## LiBeN in Pnma
DFT (PBE) results
formation energy from the elements: -0.79 eV atom⁻¹

## 2H-niobium diselenide
optB86b-vdW results
formation energy from the elements: -0.88 eV atom⁻¹

## LiMnBi in P4/nmm
r2SCAN+rVV10 results
formation energy from the elements: -0.33 eV atom⁻¹

## trigonal RbAl(SeO4)2 in P-3m1
DFT (r2SCAN) results
formation energy from the elements: -1.44 eV atom⁻¹

## orthorhombic Fe2InSn3 in Fmm2
DFT (PBE) results
formation energy from the elements: 0.04 eV atom⁻¹

## orthorhombic AuP in Cmcm
DFT (r2SCAN) results
formation energy from the elements: -0.13 eV atom⁻¹

## hexagonal Na2MgSn in P6_3/mmc
r2SCAN+rVV10 results
formation energy from the elements: -0.28 eV atom⁻¹

## Fe(OH)3 in R3c
r2SCAN+U results
formation energy from the elements: -1.29 eV atom⁻¹
measured: Fe(OH)3 (phase not stated): formation enthalpy -823 kJ/mol (298 K)

## monoclinic KIn4S5 in C2/m
DFT (r2SCAN) results
formation energy from the elements: -0.85 eV atom⁻¹

## tetragonal Sr2Os3Si3 in P4/nmm
DFT (r2SCAN) results
formation energy from the elements: -0.50 eV atom⁻¹

## rhombohedral AgNbF6 in R-3
DFT (r2SCAN) results
formation energy from the elements: -2.85 eV atom⁻¹

## Co2O(PO4) in Imma
r2SCAN+U results
formation energy from the elements: -1.80 eV atom⁻¹

## cubic LiVFeSi in F-43m
DFT (r2SCAN) results
formation energy from the elements: -0.32 eV atom⁻¹

## HoScO2Br2 in Pmma
r2SCAN+rVV10 results
formation energy from the elements: -3.18 eV atom⁻¹

## monoclinic Rb2AuF4 in P2_1/c
DFT (PBE) results
formation energy from the elements: -1.96 eV atom⁻¹

## MnTaO3F3 in R3
r2SCAN+U results
formation energy from the elements: -2.78 eV atom⁻¹